Calculations on a Ga atom (bonded to 4 O; 3.55 Å from the defect) at interstitial H (charge -1; as H on metal; nearest metals In at 1.7 Å, Zn at 2.8 Å, Ga at 3.6 Å and Ga at 3.8 Å) in InGaZnO4 in a low-density amorphous state at 4.75 g/cm³ with r²SCAN (remark: such values missed their lab check; a learned potential made the glass; usually not the lowest form at this charge) yield a NQCC C_Q for Ga-71 of 24.1 MHz and a ηQ of 0.50.